Simulation summary

Q: What does r2SCAN meta-GGA give for thallium vanadium selenide (TlV$_5$Se$_8$) [Cm, #8]?
A: The mean Bader basin volume V$_{Bader}$ of Tl is 29.1 Å³, the mean Bader basin volume V$_{Bader}$ of V is 10.6 Å³ and the mean Bader basin volume V$_{Bader}$ of Se is 27.0 Å³.

Q: What does r2SCAN+U give for Tl-2212 (TBCCO-2212)?
A: The mean Bader basin volume V$_{Bader}$ of Tl is 20.2 Å³, the mean Bader basin volume V$_{Bader}$ of Ba is 24.3 Å³, the mean Bader basin volume V$_{Bader}$ of Ca is 11.2 Å³, the mean Bader basin volume V$_{Bader}$ of Cu is 10.6 Å³ and the mean Bader basin volume V$_{Bader}$ of O is 13.7 Å³.

Task: estimate the r2SCAN meta-GGA result for BaCrTeO6 [C2].
Answer: mean Bader basin volume V$_{Bader}$ of Ba 25.7 Å³, mean Bader basin volume V$_{Bader}$ of Cr 6.9 Å³, mean Bader basin volume V$_{Bader}$ of Te 8.8 Å³ and mean Bader basin volume V$_{Bader}$ of O 15.2 Å³

Task: estimate the r2SCAN meta-GGA result for Hf$_2$MoIr intermetallic [P4/mmm, #123].
Answer: mean Bader basin volume V$_{Bader}$ of Hf 13.3 Å³, mean Bader basin volume V$_{Bader}$ of Mo 19.6 Å³ and mean Bader basin volume V$_{Bader}$ of Ir 23.9 Å³

Task: estimate the r2SCAN meta-GGA result for CuPuZrS4 [Imma].
Answer: mean Bader basin volume V$_{Bader}$ of Cu 15.4 Å³, mean Bader basin volume V$_{Bader}$ of Pu 19.6 Å³, mean Bader basin volume V$_{Bader}$ of Zr 12.8 Å³ and mean Bader basin volume V$_{Bader}$ of S 27.0 Å³

Q: What does r2SCAN meta-GGA give for RhPdZnGa intermetallic [F$\bar{4}$3m, #216]?
A: The mean Bader basin volume V$_{Bader}$ of Rh is 16.7 Å³, the mean Bader basin volume V$_{Bader}$ of Pd is 16.1 Å³, the mean Bader basin volume V$_{Bader}$ of Zn is 10.6 Å³ and the mean Bader basin volume V$_{Bader}$ of Ga is 11.4 Å³.

Task: estimate the r2SCAN meta-GGA result for Ag$_{14}$AuAl intermetallic [Amm2, #38].
Answer: mean Bader basin volume V$_{Bader}$ of Ag 17.3 Å³, mean Bader basin volume V$_{Bader}$ of Au 20.9 Å³ and mean Bader basin volume V$_{Bader}$ of Al 11.8 Å³

Task: estimate the r2SCAN meta-GGA result for Zr$_2$PdAu intermetallic [P4/mmm, #123].
Answer: mean Bader basin volume V$_{Bader}$ of Zr 15.0 Å³, mean Bader basin volume V$_{Bader}$ of Pd 21.3 Å³ and mean Bader basin volume V$_{Bader}$ of Au 24.1 Å³

Task: estimate the r2SCAN+U result for KNpSnBr6 [P-31c].
Answer: mean Bader basin volume V$_{Bader}$ of K 23.5 Å³, mean Bader basin volume V$_{Bader}$ of Np 22.3 Å³, mean Bader basin volume V$_{Bader}$ of Sn 23.8 Å³ and mean Bader basin volume V$_{Bader}$ of Br 44.5 Å³

Q: What does r2SCAN meta-GGA give for Pd$_3$Au$_7$ intermetallic [C2/m, #12]?
A: The mean Bader basin volume V$_{Bader}$ of Pd is 15.3 Å³ and the mean Bader basin volume V$_{Bader}$ of Au is 17.3 Å³.

Task: estimate the r2SCAN meta-GGA result for strontium indium germanide (Sr$_4$In$_5$Ge$_2$) [P2/m, #10].
Answer: mean Bader basin volume V$_{Bader}$ of Sr 22.0 Å³, mean Bader basin volume V$_{Bader}$ of In 37.2 Å³ and mean Bader basin volume V$_{Bader}$ of Ge 31.8 Å³

Task: estimate the r2SCAN meta-GGA result for Ti$_4$TaAl$_3$ intermetallic [P4/mmm, #123].
Answer: mean Bader basin volume V$_{Bader}$ of Ti 12.6 Å³, mean Bader basin volume V$_{Bader}$ of Ta 24.4 Å³ and mean Bader basin volume V$_{Bader}$ of Al 18.8 Å³

Q: What does r2SCAN meta-GGA give for LiY$_2$Ir intermetallic [Fm$\bar{3}$m, #225]?
A: The mean Bader basin volume V$_{Bader}$ of Li is 3.7 Å³, the mean Bader basin volume V$_{Bader}$ of Y is 17.8 Å³ and the mean Bader basin volume V$_{Bader}$ of Ir is 44.6 Å³.

Q: What does r2SCAN meta-GGA give for Ba3Sr3Ag2Au [P-62m]?
A: The mean Bader basin volume V$_{Bader}$ of Ba is 37.0 Å³, the mean Bader basin volume V$_{Bader}$ of Sr is 27.5 Å³, the mean Bader basin volume V$_{Bader}$ of Ag is 51.2 Å³ and the mean Bader basin volume V$_{Bader}$ of Au is 57.1 Å³.

Q: What does r2SCAN+rVV10 give for C$_{16}$H$_{13}$BrN$_2$O$_3$ [Cc, #9]?
A: The mean Bader basin volume V$_{Bader}$ of C is 10.2 Å³, the mean Bader basin volume V$_{Bader}$ of H is 5.6 Å³, the mean Bader basin volume V$_{Bader}$ of O is 16.3 Å³, the mean Bader basin volume V$_{Bader}$ of N is 12.2 Å³ and the mean Bader basin volume V$_{Bader}$ of Br is 36.2 Å³.

Q: What does r2SCAN meta-GGA give for hcp elemental erbium?
A: The mean Bader basin volume V$_{Bader}$ of Er is 31.0 Å³.